Calculated properties

When the recoil ejection of HfF4 from the surface of fluorinated monoclinic HfO2(-111), with 18.3 F per nm², then modified (O replaced by 2 F: 2.3 per nm²) (kick along the outward normal to the group HfF4 as a whole with ligands that it shared with its neighbours, which has 3 Hf-F and 2 F-Hf bonds to the surface and whose Hf lies 1.52 Å below the highest atom, 1.31 nm² cell at 0 K, one trajectory after a recoil of 10.42 eV) is calculated with r2SCAN molecular dynamics (remark: may be off, as the trajectory didn't conserve energy well), the Δz of HfF$_{4}$ at 286.74 fs is 3.51 Å, the Δz of HfF$_{4}$ at 398.74 fs is 4.01 Å and the Δz of HfF$_{4}$ at 436.27 fs is 4.50 Å.